First-principles data

hybrid DFT (HSE06) run on regular Si-O bond near the HfO2/Si(001) interface, 0.4 Å into the Si from interface 1, the upper (001) face of Si against HfO2, total charge 0, reaction: Si-O + H2O → Si-OH + H-O (remark: one path at one site in one model; the bonds that change differ from those named; not checked against measurements) finished: Ea,fwd = 1.42 eV, reverse reaction barrier = 0.86 eV, energy of the final state relative to the initial state = 0.56 eV
HISS run on an O vacancy near the interface of Al2O3 on cation-terminated In0.5Ga0.5As(001), 1.0 Å into the amorphous Al2O3 from interface 1, the upper cation-terminated (001) face of In0.5Ga0.5As against Al2O3, total charge +2, reaction: H in the O vacancy + H on a nearby anion → the vacancy + H2 (remark: one path at one site in one model; not checked against measurements) finished: Ea,fwd = 0.90 eV, reverse reaction barrier = 0.39 eV, energy of the final state relative to the initial state = 0.50 eV
DFT (r2SCAN) run on a regular O atom near the interface of nitrided SiO2 on the polar faces of 4H-SiC, 1.0 Å into the amorphous SiO2 from interface 1, the Si face, (0001), of 4H-SiC against nitrided SiO2, total charge +1, reaction: H in a bond of the channel → H on the interface's O (remark: one path at one site in one model; not checked against measurements) finished: Ea,fwd = 0.74 eV, reverse reaction barrier = 1.52 eV, energy of the final state relative to the initial state = -0.77 eV
RPBE run on ordinary Si–O bond near the interface between the SiO2 film and the polar surfaces of GaN, 1.4 Å into the amorphous SiO2 from interface 2, the N face, (000-1), of GaN against SiO2, total charge 0, reaction: Si-O + H2 → Si-H + H-O (remark: one path at one site in one model; the bonds that change differ from those named; may include a change elsewhere in the stack; not checked against measurements) finished: Ea,fwd = 2.92 eV, reverse reaction barrier = 1.32 eV, energy of the final state relative to the initial state = 1.60 eV
RPBE run on near-interface Si dangling bond with two O and one Si back-bonds at SiO2 on Si(111), 1.4 Å into the amorphous SiO2 from interface 1, total charge 0, reaction: Si• + HF → Si-F + H (remark: one path at one site in one model; the released atom ends up bonded, not free; not checked against measurements) finished: Ea,fwd = 0.06 eV
HISS run on near-interface Ge dangling bond with two Si and one Ge back-bonds at SiO2 on strain-relaxed Si0.25Ge0.75(001), 0.9 Å into the Si0.25Ge0.75 from interface 1, total charge 0, reaction: Ge-H + HF → Ge-F + H2 (remark: one path at one site in one model; an end point may not be fully relaxed; not checked against measurements) finished: Ea,fwd = 2.03 eV, reverse reaction barrier = 1.08 eV, energy of the final state relative to the initial state = 0.95 eV
RPBE run on regular Si-N bond near the interface of nitrided SiO2 on Si0.75Ge0.25(110) strained to Si, 0.2 Å into the amorphous SiO2 from interface 1, total charge 0, reaction: Si-N + H2 → Si-H + H-N (remark: one path at one site in one model; may include a change elsewhere in the stack; not checked against measurements) finished: Ea,fwd = 0.99 eV, reverse reaction barrier = 1.76 eV, energy of the final state relative to the initial state = -0.77 eV
DFT (r2SCAN) run on O-vacancy defect near the interface between Al2O3 and Al0.25Ga0.75N(0001), 4.8 Å into the amorphous Al2O3 from interface 1, the Ga face, (0001), of Al0.25Ga0.75N against Al2O3, total charge 0, reaction: the O vacancy + H2 → 2 H on its cations (remark: one path at one site in one model; not checked against measurements) finished: Ea,fwd = 0.72 eV
DFT (r2SCAN) run on pristine Si-O bond near the interface of a monoclinic HfO2(001) layer on amorphous SiO2, 0.6 Å into the amorphous SiO2 from interface 1, total charge 0, reaction: Si-O + HCl → Si-Cl + H-O (remark: one path at one site in one model; the bonds that change differ from those named; an end point may not be fully relaxed; not checked against measurements) finished: Ea,fwd = 2.05 eV, reverse reaction barrier = 0.69 eV, energy of the final state relative to the initial state = 1.36 eV
r2SCAN+rVV10 run on near-interface Ga dangling bond with three N back-bonds at SiO2 on both polar faces of Al0.25Ga0.75N, 0.6 Å into the Al0.25Ga0.75N from interface 1, the metal face, (0001), of Al0.25Ga0.75N against SiO2, total charge 0, reaction: Ga-H + H′2 → Ga-H′ + HH′ (remark: one path at one site in one model; more than one step, with one saddle converged; not checked against measurements) finished: Ea,fwd = 0.52 eV, reverse reaction barrier = 0.52 eV
RPBE run on a regular Ga-O bond near the interface of Al2O3 on GaN(0001), 0.1 Å into the amorphous Al2O3 from interface 1, the Ga face, (0001), of GaN against Al2O3, total charge 0, reaction: among the atoms of Ga-O + HF, a step that breaks Ga-O, Al-F, O-H and Al-F and forms Ga-F, O-H, O-Al and O-Al (remark: one path at one site in one model; a more direct path may be much lower; not checked against measurements) finished: Ea,fwd = 1.90 eV, reverse reaction barrier = 0.48 eV
hybrid DFT (HSE06) run on arsenic dangling bond backed by two Ga atoms and one As atom, near an Al2O3/GaAs(001) (As-terminated) interface, 1.2 Å into the GaAs from interface 1, the upper As-terminated (001) face of GaAs against Al2O3, total charge -1, reaction: As-H + H in a bond of the channel → bare As + H2 (remark: one path at one site in one model; the bonds that change differ from those named; more than one step, with one saddle converged; not checked against measurements) finished: Ea,fwd = 1.36 eV, reverse reaction barrier = 1.27 eV